Calculated properties

- Al2SbAs in P-4m2, no. 115, argon at an interstitial site, ordered structure, atoms exchanged with the bulk elements: HSE06 hybrid DFT (remark: a lower state may be missing; not checked against measurements) formation energy ΔEf with the Fermi level at the center of the bandgap 3.87 eV, favored charge state for the Fermi level at the gap center 0.00 e, ΔEf(q = +2) with the Fermi energy at the VBM 3.82 eV, ΔEf(q = 0) with the Fermi energy at the VBM 3.87 eV
- Ga7AlAs8 in F-43m, no. 216, iron at an interstitial site, ordered structure, atoms exchanged with the bulk elements: rev-vdW-DF2 with HSE06 band edges (remark: a lower state may be missing; not checked against measurements) formation energy ΔEf with the Fermi level at the center of the bandgap 2.47 eV, favored charge state for the Fermi level at the gap center 1 e